Relaxed structures from a DFT study of Ba on Y's site in YAl3N4 (Cm)

They can include metastable forms and reference structures, such as a clean host or a free molecule. Learned potentials proposed many of the starting structures, and made any amorphous part.

A periodic cell (Al27BaN36Y8, net moment 1 μB), relaxed in DD-RSH-CAM with forces of up to 0.10 eV/Å left:
72
Lattice="0 -9.8123 0 9.1326 0 5.0285 -8.6343 -4.9061 5.0669" pbc="T T T"
N 0.143 -4.906 1.331
N 0.201 -8.039 1.455
N 0.2 -1.773 1.453
Al 1.883 -8.16 2.107
Al 1.848 -4.906 2.074
Al 1.882 -1.652 2.106
Al -1.289 -8.143 2.492
Al -1.312 -4.909 2.465
Al -1.289 -1.675 2.491
N -1.197 -9.815 3.433
N 4.661 -8.156 3.409
N 4.73 -4.909 3.435
N 4.661 -1.663 3.409
N -1.226 -6.523 3.486
N -1.226 -3.295 3.487
N 1.293 -4.905 3.949
N 1.296 -11.445 3.998
N -4.591 -9.812 3.954
N 1.298 -8.177 3.999
N -4.617 -6.548 3.958
N -4.618 -3.265 3.958
Al 6.234 -8.082 4.433
Al 6.234 -1.731 4.432
Al -5.499 -11.441 4.461
Al 0.411 -9.812 4.475
Al -5.498 -8.185 4.461
Al 0.407 -6.543 4.464
Al -5.536 -4.907 4.461
Al 6.339 -4.907 4.456
Al 0.407 -3.27 4.463
Ba 8.917 -9.81 5.023
Y 3.222 -4.909 5.028
Y -2.726 -13.081 5.069
Y -8.599 -11.456 5.068
Y 3.207 -11.442 5.053
Y -2.678 -9.815 5.052
Y -8.598 -8.17 5.068
Y 3.208 -8.189 5.054
Y -2.724 -6.549 5.07
N -2.553 -11.446 6.399
N 3.386 -9.816 6.393
N -2.553 -8.185 6.399
N 3.394 -6.547 6.355
N -2.576 -4.909 6.416
N 3.393 -3.27 6.354
N -5.79 -11.43 6.514
N 0.11 -9.813 6.528
N -5.79 -8.195 6.513
N 6.06 -8.176 6.468
N 0.12 -6.54 6.511
N -5.799 -4.907 6.54
N 6.047 -4.907 6.5
N 0.121 -3.275 6.512
N 6.061 -1.639 6.469
Al -0.821 -4.908 7.016
Al -0.848 -11.451 7.138
Al 5.093 -9.814 7.112
Al -0.849 -8.176 7.138
Al 5.078 -6.533 7.121
Al 5.078 -3.281 7.121
Al -4.05 -11.426 7.486
Al 1.903 -9.816 7.501
Al -4.051 -8.205 7.486
Al 1.932 -6.535 7.495
Al -4.077 -4.91 7.504
Al 1.933 -3.285 7.495
N 2.073 -4.911 8.41
N 2.027 -11.452 8.473
N 2.027 -8.18 8.472
N -1.708 -4.907 8.791
N -1.413 -11.454 9.01
N -1.413 -8.171 9.009
